DFT results

Compound	Space group	System	Functional	QP gap E_g (G0W0/r2SCAN, with spin-orbit interaction) [eV]	Conduction band edge spin splitting (r2SCAN+G0W0 with SOC) [eV]	r2SCAN+G0W0+SOC separation between the conduction band edge and the lowest unoccupied d state [eV]
CuSiO3	No. 51	start: r²SCAN	spin-polarised G₀W₀@r2SCAN (with r2SCAN+U's spin-orbit coupling added)	4.80	0.00	0.00
MoNi2O4	No. 227	start: r²SCAN	spin-polarised G₀W₀@r2SCAN (with r2SCAN+U's spin-orbit coupling added)	1.27	0.75	0.00
szomolnokite (FeSO4·H2O)	C2/c	start: r²SCAN	spin-polarised G₀W₀@r2SCAN (with r2SCAN+U's spin-orbit coupling added)	4.97	0.00	0.00